Calculated properties

Calculations on the reaction Ru(Me-amd)2(CO)2* + H* → Ru(Me-amd)(CO)2* + HMe-amd* on Ru(0001) precovered with 10.1 H per nm² (1.59 nm² cell, HMe-amd: N,N'-dimethylacetamidine, Me-amd: N,N'-dimethylacetamidinate) with rev-vdW-DF2 (remark: the search may have missed a lower arrangement of the layer; the barrier may be too low, as DFT didn't follow the whole path; DFT didn't follow the whole path) yield a TS Ru···N distance (bond cleavage) of 2.11 Å, a length of the forming N-H bond in the transition state of 2.21 Å, a magnitude of the imaginary frequency at the transition state in the rigid-slab approximation of 16 1/cm, a transition-state net Bader charge of the adsorbate of -1.05 e and a zero-point energy correction to the forward activation energy of 0.01 eV.